Simulation summary

crystal  space group  system  theory  remark  result
Hf4C2GeZn  No. 187  -  r²SCAN  -  electronic DOS in a window of about ±0.2 eV centered on the Fermi energy 0.375 states/eV per atom
InAl2As3  No. 44  -1% uniaxial strain along [001]  GGA-PBEsol  doubtful  direction-averaged optical dielectric constant 10.90; static refractive index n(0) averaged over directions 3.302
RuNiAl  No. 156  -  r²SCAN  doubtful  minimum optical phonon frequency ω_min at the Γ point (imaginary modes negative) 73.70 cm^-1
TiSiC2  No. 26  on the lattice of HfSiC2  r²SCAN  -  nearest-neighbor distance averaged over all atoms 1.967 Å; Ti-site bond length averaged over the 4 nearest neighbours 2.125 Å